Computed values

PBE predicts that the (0001) surface of Sr3CrN3 (P63/m) (5.2 Å film) (remark: doubtful) has a CBM depth below vacuum of 1.90 eV.

MACE-MPA-0 (machine-learned potential) gives β-SiC(110) surface (6.2 Å thick hydrogen-passivated film) an excess energy per unit surface area vs. the bulk and free H2 molecules of -0.402 J/m².

PBE predicts that a neutral vacant Mo site in TiMo2Si6 (C222, No. 21) (cell size N_atoms = 36) has an average outward displacement of the defect's nearest neighbors of -0.073 Å and a largest displacement magnitude among host-lattice atoms of 0.147 Å.

LDA predicts that a (11-20)-cut slab of WN (t ≈ 7 Å, outermost W atoms replaced with Ta) has a density of states within about 0.2 eV of the Fermi energy of 0.493 states/eV per atom.